| Formula | Space group | Case | observed | Functional | Remark | Result |
|---|---|---|---|---|---|---|
| Pt₂NiI₉ | P321, #150 | - | - | PBEsol+DMFT | - | highest long-lived on-site d-electron moment in the paramagnetic (PM) phase 0.855 μ_B; max. instantaneous d moment 1.020 μ_B |
| Ti₃HfO₈ | Immm, #71 | nitrogen incorporated on the oxygen sublattice (site 2 of 3), substituted fraction x = 1/32 | - | DFT (PBEsol) | - | ΔE_sub 5.11 eV |
| Pt2Co3NiCu2Ru8 | I4mm | - | - | DFT (PBEsol) | - | volumetric mass density 12.85 g cm⁻³; avg. NN distance rNN 2.561 Å; unit-cell parameter a 3.703 Å; length of lattice vector c 29.42 Å; average distance from Ni to its 12 nearest neighbors 2.571 Å; average distance from Co to its 12 nearest neighbors 2.566 Å |
| (110) AlAgO₂ surface | I4̄2d, #122 | 8.7 Å thick film | - | r2SCAN+D3(BJ) | doubtful: it includes the strain energy of another functional's geometry | E_surf 1.75 J m-2 |
| CuAg₉ | P4/m, #83 | - | - | DFT-LDA | doubtful: it includes the strain energy of another functional's geometry | enthalpy of formation 0.06 eV per atom |
| Pd₃Sr₃Si | P1̄, #2 | neutral missing strontium atom (next to 6 Pd and 2 Si), 28-site supercell | - | AM05 | - | density of states within about 0.4 eV of the Fermi energy 0.456 states/eV per atom |
| Zn₂Mo₃N | P4₁32, #213 | - | - | SevenNet-0+D3(BJ) (machine-learned potential) | - | bulk elastic modulus 282 GPa |
| MnMg₂Cl₆ | C2/m, #12 | two-dimensional (2D) nanosheet, 2L | - | vdW-DF-C09 | - | ionization energy 6.31 eV |
| monoclinic Lu2O3 | C2/m | (100) surface, 17.9 Å film | Lu2O3 (Ia-3): electron affinity 2 eV | DFT (r2SCAN) | - | conduction band minimum below the vacuum level 1.58 eV |
| Ge₆Si₅C | Pm, #6 | bismuth incorporated on the germanium sublattice (site 2 of 6), substituted fraction x = 1/12 | - | r2SCAN+SOC | - | density of states within about 0.4 eV of the Fermi energy 0.123 states/eV per atom |
| (101) W₄Ti surface | I4/m, #87 | 8.6 Å thick film | - | DFT (r2SCAN) | - | E_surf 3.64 J m-2 |
| CuPN2 | I-42d | Mo substituting for P, 10% Mo | - | PBEsol+DMFT | - | highest long-lived on-site d-electron moment in the paramagnetic (PM) phase 0.889 μ_B; max. instantaneous d moment 1.794 μ_B |
| (112̄0) PtIr₃ surface | R3̄m, #166 | 8.2 Å thick film | - | DFT (r2SCAN) | - | work function φ 5.06 eV |
| (110) InCuCoSc surface | F4̄3m, #216 | 8.8 Å thick film | - | MACE-MPA-0 (machine-learned potential) | - | E_surf 1.22 J m-2 |
| Sc₅As₄S | I4/m, #87 | - | - | HISS | - | density of states within about 0.2 eV of the Fermi energy 0.165 states/eV per atom |
| WC-type ZrTe | - | chlorine incorporated on the tellurium sublattice, substituted fraction x = 1/18 | - | r2SCAN+D3(BJ)-ATM+SOC | - | density of states within about 0.4 eV of the Fermi energy 0.345 states/eV per atom |
| (100) tetragonal Heusler Rh₂MnSb surface | - | 4.1 Å thick film | - | DFT (r2SCAN) | - | magnetization M 1.24 μB/atom |
| CaGe₂O₅ | Pbam, #55 | gold incorporated on the germanium sublattice (6-fold site), substituted fraction x = 1/8 | - | hybrid DFT (HSE06) | - | ΔE_sub 6.96 eV |
| (001) Nb₃Ti₂N₅ surface | C2/m, #12 | 19.4 Å thick film | - | WC | doubtful: it includes the strain energy of another functional's geometry | E_surf 2.13 J m-2 |
| SrIn5 | F-43m | Cd substituting for In (6-fold site), 1 in 20 | - | DFT (r2SCAN) | doubtful | ΔE_sub -0.01 eV |
| AlAg₄ | C2/m, #12 | - | - | DFT (r2SCAN) | - | density of states within about 0.4 eV of the Fermi energy 0.269 states/eV per atom |
| HfBaAs₂O₈ | C2/m, #12 | - | - | DFT (r2SCAN) | - | calculated bandgap energy 4.78 eV |
| Be₂SrK₂F₈ | R3̄m, #166 | - | - | DFT (r2SCAN) | - | calculated widest gap in the density of states around EF 8.365 eV; calculated E_LUMO − E_HOMO 8.365 eV |
| L12 Pt3In | Pm-3m | Ge substituting for Pt, 1 in 24 | - | DFT (r2SCAN) | - | density of states within about 0.4 eV of the Fermi energy 0.484 states/eV per atom |
| (110) SnCdO₂ surface | P2₁/m, #11 | 8.3 Å thick film | - | WC | - | conduction band minimum below the vacuum level 3.67 eV |
| SnGa₄Zn₃Ba₂ | P4̄m2, #115 | neutral missing gallium atom (site 2 of 3), 30-atom cell, chemical potentials of the pure elements | - | SOGGA | doubtful: it includes the strain energy of another functional's geometry | formation energy 1.24 eV |
| Pd2Ni | I4/mmm | (100) surface, 6.8 Å film | - | optB88-vdW | - | calculated bandgap energy 0.00 eV |
| Mn7P4 | P-6m2 | - | - | DFT (PBEsol) | - | enthalpy of formation -0.59 eV per atom |
| Al5AsSb4 | Imm2 | - | - | DFT (r2SCAN) | - | direction-averaged hole mass mh (harmonic mean) 0.312 m₀ |
| YSeF | P6₃/mmc, #194 | - | - | hybrid DFT (HSE06) | - | unit-cell parameter a 3.972 Å; length of lattice vector c 8.004 Å; volumetric mass density 5.676 g cm⁻³; avg. NN distance rNN 2.543 Å; closest atom–atom distance 2.293 Å |
| PdZr₆Se₂ | P6̄2m, #189 | - | - | DFT (PBEsol) | without LO-TO splitting | highest phonon wavenumber at q = 0 (without LO–TO splitting) 233 cm-1 |
| TiHf₃Se₆Te₂ | P2/m, #10 | neutral missing selenium atom (next to 2 Hf and 1 Ti), 24-site supercell | - | r2SCAN+D3(BJ) | - | density of states within about 0.4 eV of the Fermi energy 0.432 states/eV per atom |